Formula  Symmetry  Case  Theory  Remark  Result
monoclinic MoNbTi2Zr4Si8  No. 8  -2.4% [010] uniaxial strain, lateral dimensions fixed  DFT (PBE)  -  mean NN distance 2.514 Å; distance from molybdenum to the closest atom in its first coordination shell 2.627 Å; maximum first-shell Mo–neighbour separation r_max 2.795 Å
CrSiTe3 (chromium silicon telluride)  -  2D sheet, in-plane ε_xx = ε_yy = +2%  DFT (PBE)  -  mean NN distance 2.557 Å; distance between the outermost atomic planes 3.384 Å; distance from chromium to the closest atom in its first coordination shell 2.803 Å; maximum first-shell Cr–neighbour separation r_max 2.803 Å
orthorhombic Bi2Se3 (bismuth selenide)  No. 62  +2% biaxial (100) strain at constant perpendicular cell length  PBE+D3(BJ)  -  mean NN distance 2.811 Å; distance from bismuth to the closest atom in its first coordination shell 2.746 Å; maximum first-shell Bi–neighbour separation r_max 3.481 Å
rhombohedral ordered Sn0.5Ge0.125Si0.375  No. 160  +1% biaxial (0001) strain at constant perpendicular cell length  DFT (PBEsol)  -  mean NN distance 2.568 Å; distance from germanium to the closest atom in its first coordination shell 2.549 Å; maximum first-shell Ge–neighbour separation r_max 2.657 Å
hexagonal ScN (scandium nitride)  No. 186  in the InN lattice  DFT (PBEsol)  -  mean NN distance 2.146 Å; mean Sc-site bond distance (CN = 4) 2.159 Å
cubic RhSc  No. 221  in the YRh lattice  DFT (r2SCAN)  -  mean NN distance 2.958 Å; mean Sc-site bond distance (CN = 8) 2.958 Å
anti-CdCl2-type cesium oxide  -  +2.4% biaxial (0001) strain at constant perpendicular cell length  DFT (r2SCAN)  -  mean NN distance 2.881 Å; distance from cesium to the closest atom in its first coordination shell 2.881 Å; maximum first-shell Cs–neighbour separation r_max 2.881 Å
TaW3S4Se4  P3m1  +1.2% shear strain between [1-100] and [11-20]  PBE+D3(BJ)  -  mean NN distance 2.471 Å; distance from tantalum to the closest atom in its first coordination shell 2.450 Å; maximum first-shell Ta–neighbour separation r_max 2.461 Å
stannite-type ZnAg2GeS4  -  in the Ag2ZnSnS4 lattice  DFT (r2SCAN)  -  mean NN distance 2.371 Å; mean Ge-site bond distance (CN = 4) 2.270 Å
trigonal ordered GaTe0.25Se0.5S0.25  No. 156  -  PBE+D3(BJ)  -  mean NN distance 2.474 Å; unit-cell parameter a 3.821 Å; c-axis lattice parameter 15.91 Å; mean Ga-site bond distance (CN = 4) 2.492 Å
orthorhombic Cd2MgGeO4  No. 38  in the MgCd2SnO4 lattice  DFT (PBE)  -  mean NN distance 2.069 Å; mean Ge-site bond distance (CN = 4) 2.034 Å
RbCdF3  Pm-3m  on the lattice of RbZnF3  DFT (PBEsol)  -  mean NN distance 2.222 Å; mean Cd-site bond distance (CN = 6) 2.052 Å
monoclinic ordered W0.5Mo0.5O3  No. 4  -  DFT (PBEsol)  doubtful  mean NN distance 1.786 Å
MoTaS4  -  2D sheet, in-plane ε_xx = ε_yy = +4.5%  DFT (PBEsol)  -  mean NN distance 2.446 Å; distance between the outermost atomic planes 3.019 Å; distance from sulfur to the closest atom in its first coordination shell 2.441 Å; maximum first-shell S–neighbour separation r_max 2.488 Å
WTe2  -  sheet, +0.75% biaxial strain in its plane  DFT (PBE)  -  mean NN distance 2.748 Å; distance between the outermost atomic planes 3.615 Å; distance from tungsten to the closest atom in its first coordination shell 2.748 Å; maximum first-shell W–neighbour separation r_max 2.748 Å
CdSnO2  I4mm  on the lattice of ZnSnO2  DFT (PBE)  -  mean NN distance 2.124 Å; mean Cd-site bond distance (CN = 4) 2.219 Å
tetragonal Nb2MgCaP4  No. 123  in the CaMgTi2P4 lattice  DFT (PBE)  -  mean NN distance 2.610 Å; mean Nb-site bond distance (CN = 6) 2.622 Å
orthorhombic Sn2CuAg5  No. 25  -3% biaxial (100) strain at constant perpendicular cell length  DFT (PBE)  -  mean NN distance 2.846 Å; distance from silver to the closest atom in its first coordination shell 2.806 Å; maximum first-shell Ag–neighbour separation r_max 2.996 Å
monoclinic W5Hf2N7  No. 12  in the Hf2Nb5N7 lattice  DFT (PBE)  -  mean NN distance 2.199 Å; mean W-site bond distance (CN = 6) 2.236 Å
Ga4Al2P3Sb3  P-4m2  on the lattice of Ga4Al2P3As3  DFT (PBE)  -  mean NN distance 2.389 Å; mean Sb-site bond distance (CN = 4) 2.534 Å
Hf3Nb2Mo3N8  Pm  +3% uniaxial strain along [100], other dimensions held  DFT (PBEsol)  -  mean NN distance 2.213 Å; distance from hafnium to the closest atom in its first coordination shell 2.239 Å; maximum first-shell Hf–neighbour separation r_max 2.316 Å
tetragonal ordered Ba0.5Ca0.5HfO3  No. 123  in the BaSrHf2O6 lattice  DFT (PBE)  -  mean NN distance 2.248 Å; mean Ca-site bond distance (CN = 12) 2.916 Å
proustite silver thioarsenite  -  -3.6% biaxial (0001) strain at constant perpendicular cell length  DFT (r2SCAN)  -  mean NN distance 2.333 Å; distance from silver to the closest atom in its first coordination shell 2.412 Å; maximum first-shell Ag–neighbour separation r_max 2.430 Å
monoclinic ordered W0.5Mo0.5S0.5Se1.5  No. 8  under +1.8% shear between [010] and [100]  PBE+D3(BJ)  -  mean NN distance 2.467 Å; distance from selenium to the closest atom in its first coordination shell 2.523 Å; maximum first-shell Se–neighbour separation r_max 2.538 Å
rhombohedral As2STe2  No. 160  in the Sb2STe2 lattice  PBE+D3(BJ)  -  mean NN distance 2.809 Å; average distance from the As site to its first coordination shell 2.864 Å
trigonal Al3As2Sb  No. 156  under +4.5% shear between [11-20] and [1-100]  DFT (PBEsol)  -  mean NN distance 2.487 Å; distance from arsenic to the closest atom in its first coordination shell 2.461 Å; maximum first-shell As–neighbour separation r_max 2.527 Å
monoclinic Zn5CdS3Se3  No. 8  -1.5% biaxial (001) strain at constant perpendicular cell length  DFT (PBEsol)  -  mean NN distance 2.345 Å; distance from zinc to the closest atom in its first coordination shell 2.290 Å; maximum first-shell Zn–neighbour separation r_max 2.435 Å
MoHfS4  -  2D sheet  DFT (PBEsol)  -  mean NN distance 2.437 Å; distance between the outermost atomic planes 3.163 Å; unit-cell parameter a 3.287 Å; unit-cell edge length b 5.814 Å; mean Hf-site bond distance (CN = 6) 2.522 Å
GaAl3N4  Pm  +2.4% shear strain between [100] and [010]  DFT (r2SCAN)  -  mean NN distance 1.891 Å; distance from aluminum to the closest atom in its first coordination shell 1.877 Å; maximum first-shell Al–neighbour separation r_max 1.906 Å
tetragonal RuTiSr2O6  No. 123  +3% biaxial (001) strain at constant perpendicular cell length  DFT (PBE)  -  mean NN distance 2.152 Å; distance from ruthenium to the closest atom in its first coordination shell 1.944 Å; maximum first-shell Ru–neighbour separation r_max 2.063 Å
Mo2C  Pbcn  +3% uniaxial strain along [100], other dimensions held  DFT (PBE)  -  mean NN distance 2.116 Å; distance from molybdenum to the closest atom in its first coordination shell 2.116 Å; maximum first-shell Mo–neighbour separation r_max 2.142 Å
hexagonal SnGaMn6  No. 187  +1.6% [0001] uniaxial strain, lateral dimensions fixed  DFT (PBEsol)  -  mean NN distance 2.481 Å; distance from gallium to the closest atom in its first coordination shell 2.621 Å; maximum first-shell Ga–neighbour separation r_max 2.631 Å